DFT results

The vacancy-iron pair (V_N–Fe_Ga) in GaN (charge 0, spin 2, about Cs symmetry, nucleus: N with 3 Ga at 1.92 to 1.95 Å and 1 Fe at 1.99 Å, 1.99 Å from the atom with the most spin) was studied in DD-PBE0 on HSE06 geometries, where its isotropic ¹⁴N hyperfine coupling a equals 2.85 MHz, its axial ¹⁴N hyperfine coupling b (A∥ = a + 2b) equals 0.50 MHz, its quadrupole coupling eQVzz/h of ¹⁴N equals -0.95 MHz and its net spin on the atom (in its Voronoi cell) equals 0.093 electrons. The phosphorus-boron pair (P_Si–B_Si) in beta-Si3N4 (charge -1, spin 1/2, about C1 symmetry, nucleus: N with 1 P at 1.71 Å and 2 Si at 1.74 to 1.75 Å, 1.71 Å from the atom with the most spin) was studied in PBEsol on HSE06 geometries (remark: this charge is never the stable one), where its isotropic ¹⁴N hyperfine coupling a equals 47.7 MHz, its axial ¹⁴N hyperfine coupling b (A∥ = a + 2b) equals 1.92 MHz, its quadrupole coupling eQVzz/h of ¹⁴N equals -2.69 MHz and its net spin on the atom (in its Voronoi cell) equals 0.068 electrons. Within HSE, nitrogen on the oxygen site (N_O) in sinoite (Si2N2O) (charge +1, spin 1, about Cs symmetry, nucleus: N with 2 Si at 1.77 Å, part of the defect and with the most spin) (remark: HSE06, which gave the structure, may spread the hole too far) is found to have an isotropic ¹⁴N hyperfine coupling a of 22.1 MHz, an axial ¹⁴N hyperfine coupling b (A∥ = a + 2b) of -19.4 MHz, a quadrupole coupling eQVzz/h of ¹⁴N of -3.91 MHz, a field-gradient asymmetry η of 0.12, a net spin on the atom (in its Voronoi cell) of 1.540 electrons and a net s spin on the atom (in its PAW sphere) of 0.035 electrons. Within HSE, the vacancy-boron pair (V_Al–B_Al) in AlN (charge -2, spin 1/2, about C1 symmetry, nucleus: N with 1 B at 1.59 Å and 2 Al at 1.94 to 1.95 Å, with the most spin) is found to have an isotropic ¹⁴N hyperfine coupling a of 31.2 MHz, an axial ¹⁴N hyperfine coupling b (A∥ = a + 2b) of 38.7 MHz, a quadrupole coupling eQVzz/h of ¹⁴N of 4.64 MHz, a field-gradient asymmetry η of 0.48, a net spin on the atom (in its Voronoi cell) of 0.829 electrons and a net s spin on the atom (in its PAW sphere) of 0.022 electrons. Within DD-PBE0 on HSE06 geometries, the vacancy-vacancy pair (V_N–V_B) in BN (space group F-43m, #216) (charge +1, spin 1/2, about Cs symmetry, nucleus: N with 3 B at 1.52 Å, with the most spin) is found to have an isotropic ¹⁴N hyperfine coupling a of 54.2 MHz, an axial ¹⁴N hyperfine coupling b (A∥ = a + 2b) of 33.4 MHz, a quadrupole coupling eQVzz/h of ¹⁴N of 2.38 MHz and a net spin on the atom (in its Voronoi cell) of 0.625 electrons. The nitrogen-boron pair (N_O–B_Si) in α-quartz SiO2 (space group P3_221, #154) (charge 0, spin 1, about C1 symmetry, nucleus: N with 1 B at 1.63 Å and 1 Si at 1.78 Å, part of the defect and with the most spin) was studied in DD-PBE0 on HSE06 geometries (remark: the ground state is unsure; HSE06, which gave the structure, may spread the hole too far), where its isotropic ¹⁴N hyperfine coupling a equals 30.3 MHz, its axial ¹⁴N hyperfine coupling b (A∥ = a + 2b) equals -22.4 MHz, its quadrupole coupling eQVzz/h of ¹⁴N equals -4.47 MHz and its net spin on the atom (in its Voronoi cell) equals 1.806 electrons.